| Formula | Method | Remark | Activation energy including any defect formation (along [001]) [eV] | Activation energy including any defect formation (along [1-40]) [eV] | Activation energy in the easiest direction minus the bulk's [eV] | Activation energy in the easiest direction minus the bulk's, plus the segregation energy [eV] |
|---|---|---|---|---|---|---|
| C diffusion along the Σ17 (410)[001] symmetric tilt grain boundary in fcc Cu | PBEsol | the same calculation in r2SCAN missed its lab check | 0.71 | 1.49 | -0.48 | -1.46 |